First-principles data

[rev-vdW-DF2] solid Fe(C9H14P)(C5H5) (C9H14P has SMILES CC(C)(C)[PH+]=C1C=CC=C1), molecular crystal, space group P212121, 4 formula units per primitive cell (remark: this method missed its lab check on differences between like compounds): change in zero-point energy on sublimation = -3.2 kJ/mol
[rev-vdW-DF2] solid Cu3(C9H24N3Si2)2(hmds) (C9H24N3Si2 has SMILES CN(C)C(=N[Si](C)(C)C)[N-][Si](C)(C)C), molecular crystal, space group C2/c, 2 formula units per primitive cell (remark: this method missed its lab check on differences between like compounds): change in zero-point energy on sublimation = -2.7 kJ/mol
[rev-vdW-DF2] solid Cr(C6H7N)(CO)3 (C6H7N has SMILES Nc1ccccc1), molecular crystal, space group P-1, 2 formula units per primitive cell (remark: this method missed its lab check on differences between like compounds): change in zero-point energy on sublimation = -5.0 kJ/mol